Calculated properties

Crystal & Symmetry & Case & Functional & Remark & Result \\
\hline
MoTa$_{3}$ & - & (001) film, slab thickness ca. 11 Å, Miller indices {332} referred to the underlying cubic lattice & HISS & - & N(E) within ~0.2 eV of E$_{F}$ 0.699 states/eV per atom \\
(110) Al$_{2}$NiRu$_{2}$ surface & I4mm & thickness t = 6.2 Å & HSE12 & - & N(E) within ~0.2 eV of E$_{F}$ 0.322 states/eV per atom \\
(10$\bar{1}$0) RuY$_{3}$Ba surface & P6$_{3}$/mmc & thickness t = 20.2 Å & hybrid DFT (HSE06) & - & N(E) within ~0.2 eV of E$_{F}$ 0.925 states/eV per atom \\
(0001) SnIn$_{3}$Au$_{3}$ surface & R$\bar{3}$ & thickness t = 11.3 Å & hybrid DFT (HSE06) & - & N(E) within ~0.2 eV of E$_{F}$ 0.413 states/eV per atom \\
(010) BiMnO$_{4}$ surface & Cmmm & thickness t = 10.1 Å & hybrid DFT (HSE06) & - & N(E) within ~0.2 eV of E$_{F}$ 0.088 states/eV per atom; spin polarization around the Fermi energy 100 %; largest atomic spin magnetic moment 3.221 μ_B \\
(100) Zn$_{4}$Pd$_{2}$Y surface & P4$_{2}$/mnm & thickness t = 3.7 Å & TASK & doubtful & N(E) within ~0.2 eV of E$_{F}$ 0.488 states/eV per atom \\
Pt$_{5}$W & R32 & - & DFT (r2SCAN) & - & N(E) within ~0.2 eV of E$_{F}$ 0.830 states/eV per atom; shear modulus (VRH average) 87.82 GPa; modulus of elasticity (Hill average) 239.8 GPa; elastic modulus C$_{11}$ 435.3 GPa; elastic modulus C$_{12}$ 236.4 GPa; elastic modulus C$_{13}$ 219.9 GPa \\
(110) MnInScSe$_{3}$ surface & Cmcm & thickness t = 11.1 Å & DFT (r2SCAN) & not the ground state & N(E) within ~0.2 eV of E$_{F}$ 0.091 states/eV per atom; spin polarization around the Fermi energy -46.54 %; largest atomic spin magnetic moment 4.223 μ_B \\
Hf6CuAs2 & P-62m & - & DFT (r2SCAN) & - & N(E) within ~0.2 eV of E$_{F}$ 0.641 states/eV per atom \\
(10$\bar{1}$0) La$_{2}$CaTe$_{3}$ surface & P$\bar{3}$m1 & thickness t = 7.8 Å & DFT (LDA) & - & N(E) within ~0.2 eV of E$_{F}$ 1.012 states/eV per atom \\
BiTaTi$_{2}$ & - & (110) film, t ≈ 12 Å, outermost Bi atoms replaced with As & hybrid DFT (HSE06) & - & N(E) within ~0.2 eV of E$_{F}$ 0.557 states/eV per atom \\
PtLa$_{3}$Te$_{2}$ & I4/mmm & - & rev-vdW-DF2 & - & N(E) within ~0.2 eV of E$_{F}$ 0.896 states/eV per atom \\
(110) ZnAu$_{2}$Sc surface & Fm$\bar{3}$m & thickness t = 4.6 Å & r2SCAN+D3(BJ)-ATM & - & N(E) within ~0.2 eV of E$_{F}$ 0.577 states/eV per atom \\
AuV & P2$_{1}$/m & - & TASK & - & N(E) within ~0.2 eV of E$_{F}$ 0.718 states/eV per atom; average v$_{F}$ 3.471 10⁵ m/s \\
SrNiAl2 & Cmcm & (001) surface, 10.7 Å film & DFT (PBEsol) & doubtful & N(E) within ~0.2 eV of E$_{F}$ 0.646 states/eV per atom \\
(11$\bar{2}$0) Ta$_{3}$HfC$_{2}$As$_{2}$ surface & P3m1 & thickness t = 8.3 Å & hybrid DFT (HSE06) & - & N(E) within ~0.2 eV of E$_{F}$ 0.336 states/eV per atom \\